crystal & space group & case & method & remark & result \\
\hline
GaVO4 & I-4 & at 6 GPa & GAM & - & average volume per atom 13.7 Å³/atom \\
WRh$_2$Al & P4/mmm & - & OFR2 & - & average volume per atom 13.8 Å³/atom \\
AgCuNiSnTe4 & I-4 & - & DFT (r2SCAN) & - & E$_{form}$ -0.12 eV per atom \\
Al$_3$BN$_3$P & P3m1 & - & DFT-LDA & - & E$_{form}$ -1.32 eV per atom \\
Mg$_2$ZnO$_3$ & P$\bar{6}$m2 & -1% equibiaxial strain in (0001) & rigid-ion Morse (force field) & - & average volume per atom 11.0 Å³/atom \\
AgBO2 & C2/c & - & DFT-LDA & doubtful: it includes the strain energy of another functional's geometry & ΔE (vs. C2/m phase) -5.27 meV/atom \\
Bi$_4$TeSO$_{12}$ & C222 & - & PBEsol+D3 & - & effective mass of electrons 0.59 m_0 \\
Cd$_2$Ge$_2$AsP$_3$ & C2 & [100] axis strained uniaxially by -2% & PET-OMat-S (machine-learned potential) & - & average volume per atom 23.7 Å³/atom \\
ZnGa$_4$P$_4$S & R3m & - & hybrid DFT (HSE06) & doubtful: it includes the strain energy of another functional's geometry & E$_{form}$ -0.60 eV per atom \\
KSnBr$_3$ (potassium tin tribromide) & R3c & - & DFT (PBEsol) & - & effective mass of electrons 0.42 m_0 \\
PbSi$_2$Ge & Cm & - & DFT (r2SCAN) & - & average volume per atom 25.2 Å³/atom \\
SnTaNbO6 & Cm & - & DFT (r2SCAN) & - & effective mass of electrons 1.05 m_0 \\